Computed values

We ran r2SCAN on BaK2Te2 (space group #164) and found that its magnetic moment is 0.00 μ_B/atom.
We ran r2SCAN+rVV10 on Co5S4Br2 (space group #115) and found that its magnetic moment is 0.00 μ_B/atom.
We ran HSE06 with spin-orbit coupling on CdCsSb (space group #187) and found that its computed band gap Eg is 0.45 eV.
We ran PBE on Pt2IrFe2Mn (space group #123) and found that its ρ is 14.88 g/cm3, its energy relative to competing phases is -16 meV/atom, its cohesive energy Ec is 5.62 eV/atom and its D(EF) is 0.58 per eV per atom.
When FeCoK2O4 (space group #82) is calculated with r2SCAN+U, the magnetic moment is 0.12 μ_B/atom.
We ran r2SCAN+U on Ac2TiMoO6 (space group P21/c) and found that its magnetic moment is 0.20 μ_B/atom.
We ran r2SCAN on CaO6Br (space group #9) and found that its ΔHf is -0.68 eV/atom.
When FeUSi2 (space group #63) is calculated with r2SCAN, the ΔHf is -0.38 eV/atom.
When CsNaS3 (space group Cmc21) is calculated with r2SCAN+rVV10, the computed band gap Eg is 1.49 eV.
We ran r2SCAN on InZnBa (space group #194) and found that its shear modulus of elasticity is 17 GPa and its modulus of elasticity in tension is 42 GPa.
When Sm2CoCrO6 (space group P21/c) is calculated with r2SCAN (remark: 4f moments left out), the magnetic moment is 0.30 μ_B/atom.
We ran PBE0 on NaSrFeIrO6 (space group R3) and found that its computed Eg (direct) is 2.40 eV and its ρ is 6.53 g/cm3.
We ran r2SCAN on SrNa2P4O12 (space group #125) and found that its ΔHf is -2.57 eV/atom.
We ran r2SCAN on Rh2SrH7 (space group #227) and found that its H Bader charge is -0.25 e.
When Os2TaB (space group #63) is calculated with PBE, the ΔHf is -0.29 eV/atom.
We ran r2SCAN+rVV10 on EuBr2 (europium dibromide) (space group #225) and found that its ΔHf is -2.30 eV/atom. In experiments on EuBr2 (tetragonal, P4/n), the formation enthalpy is -745 kJ/mol.